SmFe2C2 (I4/mmm) by HSE → total magnetic moment per atom 1.06 μB/atom
NiCo$_{2}$Ru (Cm, No. 8), (010) biaxial strain, ε = +1.5% by r²SCAN → total magnetic moment per atom 1.25 μB/atom
Cd$_{11}$Mn$_{3}$ (C2/m, No. 12) by DFT-LDA → total magnetic moment per atom 0.74 μB/atom
NiFeSb (P$\bar{6}$2m, No. 189) by TPSS (remark: not the ground state) → total magnetic moment per atom 0.73 μB/atom [experiment: NiFeSb (C1_b half-Heusler, F-43m): saturation moment per atom = 0.787 μB]
La2CoN3 (Immm) by HSE → total magnetic moment per atom 0.33 μB/atom
MnZrO$_{4}$ (P2$_{1}$/c, No. 14), external pressure of 1.5 GPa by GGA-PBEsol → total magnetic moment per atom 0.00 μB/atom
Pt$_{3}$Mn$_{5}$ (P4/mmm, No. 123) by r²SCAN → total magnetic moment per atom 2.49 μB/atom
BaCuTiH6 (F-43m) by GGA-PBEsol → total magnetic moment per atom 0.11 μB/atom
Sn$_{6}$Mn$_{5}$ (Immm, No. 71), in the Mn$_{5}$Ga$_{6}$ lattice by HSE (remark: doubtful: it relaxed to a cell whose proportions differ from the given one's by over 8%) → total magnetic moment per atom 1.57 μB/atom
Cs2FeBrF6 (I4/mmm), spins alternating (001) planes by r²SCAN → total magnetic moment per atom 0.00 μB/atom
CoPd5 (R32), -3% biaxial strain in the (0001) plane by PBEsol+SOC → total magnetic moment per atom 0.61 μB/atom
LuNi2TaO6 (R3) by GGA-PBEsol → total magnetic moment per atom 0.00 μB/atom